Computed values

| formula | space group | method | theoretical band gap at 300 K [eV] |
|---|---|---|---|
| Sc2MoO6 | P42/mnm | HSE06's gap, shifted by Allen-Heine-Cardona theory (PBEsol) and a learned potential's expansion (of a structure that only it relaxed) | 2.56 |